Calculated properties

## scandium tin boride (Sc2SnB2) (space group No. 187), non-spin-polarized
GGA-PBE results
E_f: -0.72 eV/atom

## LiRaF3 (space group P4/nmm)
r2SCAN0 results
E_f: -3.70 eV/atom

## Sc2PtHgSn2 intermetallic (space group No. 115)
HSE results
E_f: -0.86 eV/atom

## sodium silver gold sulfide (Na2AgAuS2) (space group No. 72)
GGA-PBEsol results
E_f: -0.60 eV/atom

## barium hafnium selenide (BaHfSe3) (space group No. 194)
r2SCAN+rVV10 results
E_f: -1.88 eV/atom

## LiFe3O5 (space group C2/m)
r2SCAN+U results
E_f: -1.77 eV/atom

## Mg2Co3Ni intermetallic (space group No. 194)
r²SCAN results
E_f: -0.01 eV/atom

## scandium tantalate (space group No. 2)
r²SCAN results
E_f: -3.47 eV/atom

## MnTiF6 (space group R-3)
r²SCAN results
E_f: -3.42 eV/atom

## SrAcS2F (space group No. 129)
r2SCAN+rVV10 results
E_f: -3.09 eV/atom

## tungsten osmium germanide (WOsGe) (space group No. 62)
r²SCAN results
E_f: 0.27 eV/atom

## Lu3AuSiS7 (space group No. 173)
r2SCANh results
E_f: -1.62 eV/atom